Relaxed structures from a DFT study of Mo(C6H6)2 adsorbed on 4H-SiC(0001), with one OH on each top Si atom

They can include metastable forms and reference structures, such as a clean host or a free molecule. Learned potentials proposed many of the starting structures, and made any amorphous part.

A slab (C60H36MoO12Si48), relaxed in r2SCAN+rVV10 with the first 36 atoms held:
157
Lattice="10.6518 0 0 -5.3259 9.2248 0 0 0 32" pbc="T T F"
H 0 0 5
H 5.326 0 5
H 2.663 1.538 5
H 7.989 1.538 5
H 0 3.075 5
H 5.326 3.075 5
H -2.663 4.613 5
H 2.663 4.613 5
H 0 6.15 5
H 5.326 6.15 5
H -2.663 7.688 5
H 2.663 7.688 5
C 0 0 6.098
C 5.326 0 6.098
C 2.663 1.537 6.098
C 7.989 1.537 6.098
C 0 3.075 6.098
C 5.326 3.075 6.098
C -2.663 4.612 6.098
C 2.663 4.612 6.098
C 0 6.15 6.098
C 5.326 6.15 6.098
C -2.663 7.687 6.098
C 2.663 7.687 6.098
Si 3.551 0 6.729
Si 8.877 0 6.729
Si 0.888 1.537 6.729
Si 6.213 1.537 6.729
Si -1.775 3.075 6.729
Si 3.551 3.075 6.729
Si 0.888 4.612 6.729
Si 6.213 4.612 6.729
Si -1.775 6.15 6.729
Si 3.551 6.15 6.729
Si -4.438 7.687 6.729
Si 0.888 7.687 6.729
C 3.551 0.001 8.617
C 8.877 0.001 8.617
C 0.888 1.536 8.617
C 6.214 1.536 8.617
C -1.775 3.076 8.617
C 3.551 3.076 8.617
C 0.888 4.611 8.617
C 6.213 4.611 8.617
C -1.775 6.151 8.617
C 3.55 6.151 8.617
C -4.438 7.686 8.617
C 0.888 7.686 8.617
Si 2.663 1.539 9.246
Si 7.989 1.539 9.246
Si 0 3.073 9.246
Si 5.326 3.073 9.246
Si -2.663 4.614 9.246
Si 2.663 4.614 9.246
Si 0 6.147 9.245
Si 5.326 6.148 9.246
Si -2.663 7.689 9.246
Si 2.663 7.689 9.246
Si -5.326 9.223 9.246
Si 0 9.223 9.245
C 2.663 1.542 11.13
C 7.989 1.542 11.13
C 0 3.07 11.13
C 5.326 3.07 11.13
C -2.663 4.616 11.129
C 2.663 4.616 11.13
C 0.001 6.144 11.128
C 5.325 6.145 11.129
C -2.663 7.692 11.129
C 2.663 7.692 11.13
C 0.001 9.221 11.128
C 5.326 9.22 11.13
Si 1.775 0.006 11.764
Si 7.101 0.006 11.764
Si 4.438 1.53 11.765
Si 9.764 1.531 11.765
Si 1.775 3.081 11.765
Si 7.101 3.081 11.765
Si -0.887 4.606 11.765
Si 4.438 4.605 11.764
Si -3.551 6.155 11.762
Si 1.776 6.156 11.764
Si -0.886 7.681 11.76
Si 4.438 7.681 11.764
C -0.88 7.671 13.647
C 1.779 0.017 13.657
C 7.106 0.017 13.657
C 4.444 1.519 13.657
C 9.77 1.521 13.656
C 1.781 3.091 13.658
C 7.106 3.092 13.656
C -0.882 4.596 13.658
C 4.444 4.595 13.657
C -3.547 6.166 13.653
C 1.781 6.166 13.655
C 4.443 7.67 13.656
Si 2.675 1.555 14.267
Si 8.001 1.557 14.265
Si 0.012 3.056 14.267
Si 5.338 3.055 14.266
Si -2.652 4.632 14.266
Si 2.675 4.631 14.265
Si 0.012 6.133 14.263
Si 5.338 6.131 14.263
Si -2.649 7.705 14.254
Si 2.675 7.706 14.265
Si -5.315 9.205 14.268
Si 0.011 9.203 14.267
O 2.779 1.632 15.916
O 8.097 1.638 15.915
O 0.112 2.973 15.917
O 5.431 2.975 15.917
O -2.555 4.704 15.914
O 2.773 4.713 15.916
O 0.129 6.069 15.912
O 5.436 6.055 15.913
O -2.494 7.756 15.889
O 2.77 7.787 15.916
O -5.228 9.134 15.916
O 0.112 9.126 15.916
H 1.972 1.983 16.324
H 7.3 2.022 16.314
H -0.691 2.606 16.317
H 4.633 2.587 16.311
H 1.972 5.088 16.316
H 7.324 5.121 16.325
H 4.64 5.672 16.315
H -0.695 5.797 16.346
H 1.966 8.163 16.31
H -0.678 8.739 16.329
H 4.625 8.754 16.314
H -3.264 8.049 16.398
H 6.915 5.34 18.75
H -1.235 5.377 18.789
C -3.208 6.287 18.774
C -1.79 6.309 18.796
C -3.936 7.504 18.791
C -1.101 7.547 18.838
H 5.632 7.487 18.773
C -3.246 8.743 18.839
H 1.521 0.447 18.855
H 4.025 0.486 18.899
H -0.017 7.562 18.86
C -1.828 8.764 18.863
Mo -2.548 7.474 20.592
H -1.334 5.246 22.307
H 6.819 5.252 22.262
C -3.291 6.188 22.318
C -1.874 6.185 22.343
C -3.998 7.416 22.345
H 5.571 7.418 22.314
H 1.499 0.355 22.416
C -1.163 7.41 22.397
H -0.08 7.408 22.406
C -3.287 8.641 22.404
C -1.871 8.638 22.43
H 3.999 0.35 22.462

A slab (C60H36MoO12Si48), relaxed in r2SCAN+rVV10 with the first 36 atoms held:
157
Lattice="10.6518 0 0 -5.3259 9.2248 0 0 0 32" pbc="T T F"
H 0 0 5
H 5.326 0 5
H 2.663 1.538 5
H 7.989 1.538 5
H 0 3.075 5
H 5.326 3.075 5
H -2.663 4.613 5
H 2.663 4.613 5
H 0 6.15 5
H 5.326 6.15 5
H -2.663 7.688 5
H 2.663 7.688 5
C 0 0 6.098
C 5.326 0 6.098
C 2.663 1.537 6.098
C 7.989 1.537 6.098
C 0 3.075 6.098
C 5.326 3.075 6.098
C -2.663 4.612 6.098
C 2.663 4.612 6.098
C 0 6.15 6.098
C 5.326 6.15 6.098
C -2.663 7.687 6.098
C 2.663 7.687 6.098
Si 3.551 0 6.729
Si 8.877 0 6.729
Si 0.888 1.537 6.729
Si 6.213 1.537 6.729
Si -1.775 3.075 6.729
Si 3.551 3.075 6.729
Si 0.888 4.612 6.729
Si 6.213 4.612 6.729
Si -1.775 6.15 6.729
Si 3.551 6.15 6.729
Si -4.438 7.687 6.729
Si 0.888 7.687 6.729
C 3.551 0.001 8.617
C 8.877 0.001 8.617
C 0.888 1.536 8.617
C 6.214 1.536 8.617
C -1.775 3.076 8.617
C 3.551 3.076 8.617
C 0.888 4.611 8.617
C 6.213 4.611 8.617
C -1.775 6.151 8.617
C 3.551 6.151 8.617
C -4.438 7.686 8.617
C 0.888 7.686 8.617
Si 2.663 1.539 9.246
Si 7.989 1.539 9.246
Si 0 3.073 9.245
Si 5.326 3.073 9.246
Si -2.663 4.614 9.246
Si 2.663 4.614 9.246
Si 0 6.149 9.245
Si 5.326 6.148 9.246
Si -2.663 7.689 9.246
Si 2.663 7.689 9.246
Si -5.326 9.223 9.247
Si 0 9.223 9.246
C 2.663 1.542 11.13
C 7.989 1.542 11.129
C 0.001 3.07 11.128
C 5.325 3.07 11.129
C -2.663 4.617 11.129
C 2.663 4.617 11.13
C 0.001 6.146 11.128
C 5.326 6.145 11.13
C -2.663 7.692 11.13
C 2.663 7.692 11.13
C 0 9.22 11.13
C 5.326 9.22 11.13
Si 1.775 0.006 11.765
Si 7.101 0.006 11.765
Si 4.438 1.531 11.764
Si 9.764 1.531 11.765
Si 1.776 3.081 11.764
Si 7.101 3.08 11.763
Si -0.885 4.606 11.76
Si 4.438 4.606 11.764
Si -3.551 6.156 11.764
Si 1.775 6.157 11.764
Si -0.887 7.68 11.765
Si 4.438 7.681 11.765
C -0.88 4.596 13.647
C 1.781 0.016 13.658
C 7.106 0.017 13.657
C 4.444 1.52 13.657
C 9.77 1.521 13.659
C 1.781 3.091 13.656
C 7.105 3.091 13.653
C 4.443 4.596 13.656
C -3.547 6.167 13.657
C 1.781 6.167 13.657
C -0.882 7.67 13.657
C 4.444 7.671 13.656
Si 2.675 1.557 14.265
Si 8 1.558 14.268
Si 0.012 3.058 14.264
Si 5.338 3.056 14.263
Si -2.649 4.631 14.254
Si 2.675 4.632 14.264
Si 0.011 6.128 14.267
Si 5.337 6.131 14.268
Si -2.651 7.705 14.266
Si 2.675 7.707 14.265
Si -5.314 9.206 14.267
Si 0.012 9.205 14.266
O 2.773 1.638 15.916
O 8.096 1.63 15.916
O 0.129 2.994 15.913
O 5.436 2.98 15.913
O -2.493 4.68 15.889
O 2.77 4.712 15.916
O 0.113 6.053 15.916
O 5.422 6.06 15.915
O -2.547 7.783 15.916
O 2.772 7.788 15.915
O -5.212 9.123 15.917
O 0.105 9.125 15.917
H 1.973 2.012 16.316
H 7.321 2.046 16.326
H 4.64 2.597 16.315
H -0.695 2.722 16.347
H 1.966 5.087 16.31
H -0.677 5.668 16.331
H 4.622 5.679 16.312
H -3.354 8.135 16.322
H 1.974 8.171 16.314
H -0.694 8.738 16.311
H 4.635 8.757 16.318
H 7.39 4.975 16.399
H 5.635 4.409 18.745
H 6.762 6.642 18.745
H 7.001 2.316 18.831
C 7.492 3.283 18.82
C 6.717 4.47 18.776
C -3.295 5.736 18.778
C -1.879 5.814 18.819
H -1.39 6.782 18.818
H -1.153 2.454 18.901
C -1.744 3.362 18.86
C -1.105 4.627 18.857
H -0.022 4.686 18.892
Mo -2.574 4.577 20.593
H 5.522 4.49 22.279
C 6.603 4.541 22.326
C 7.253 5.801 22.328
H 6.669 6.712 22.279
H 6.872 2.387 22.364
H -1.284 2.506 22.447
C 7.368 3.35 22.376
C -1.869 3.417 22.422
C -1.219 4.676 22.42
H -0.137 4.728 22.445
C -1.985 5.868 22.375
H -1.488 6.831 22.363
